compound; space group; theory; result
orthorhombic MgSi; No. 63; DFT-r2SCAN; "mean Bader basin volume (Mg) 6.7 Å³; mean Bader basin volume (Si) 30.5 Å³"
cubic Rb2LiPuF6; No. 225; DFT-r2SCAN; volume 16.4 Å³/atom
orthorhombic HfTa2N4; No. 63; DFT-r2SCAN; "states at the Fermi level per eV per atom of its element (Hf 5d) 0.30; states at the Fermi level per eV per atom of its element (Ta 5d) 0.77; states at the Fermi level per eV per atom of its element (N 2p) 0.14"
monoclinic Cs2AgP2O7; No. 9; r2SCAN shifted to the HSE06 gap; "refractive index at 589 nm (at 19° from a) 1.66; refractive index at 589 nm (along b) 2.17; refractive index at 589 nm (at 38° from c) 2.91"
orthorhombic ScMg5Pt6; No. 65; DFT-r2SCAN; "nearest neighbours (Mg–Pt) 2.72 Å; nearest neighbours (Sc–Pt) 2.75 Å"
monoclinic La6SiSe2S3; No. 12; r2SCAN+rVV10; "absorption of a small sphere in water (400 to 700 nm) 23 μm²/μm³; absorption of a small sphere in water (700 to 1350 nm) 19 μm²/μm³"
monoclinic Ba4PtN; No. 12; r2SCAN+rVV10; bulk modulus 18 GPa
monoclinic Y6CoPt2; No. 14; DFT-r2SCAN; states at the Fermi level 0.81 per eV per atom